r2SCAN predicts that Sc$_{3}$Hf$_{3}$MnTe$_{2}$ (P-62m) has an energy of formation of -0.6 eV per atom.
r2SCAN+rVV10 predicts that UNpBr$_{6}$ (C2/m) has an electron density of states mass of 24 m_e, an effective density of conduction states at 300 K of 3e+21 per cm³, a distance to the next conduction band of its spin of 0.05 eV, a hole density of states mass of 28 m_e, an effective density of valence states at 300 K of 3.6e+21 per cm³ and a distance to the next valence band of its spin of 0.01 eV.